Computed values

Sr$_2$Cu (Pnnm, No. 58) (at the lattice parameters of Sr$_2$Au) was studied in MACE-MPA-0 (machine-learned potential) (remark: without LO-TO splitting), where its highest zone-center phonon frequency equals 126 cm-1.
Within DFT (PBEsol), MgGeN$_2$ (I$\bar{4}$2d, No. 122) (at p = 9 GPa) (remark: without LO-TO splitting) is found to have a highest zone-center phonon frequency of 781 cm-1.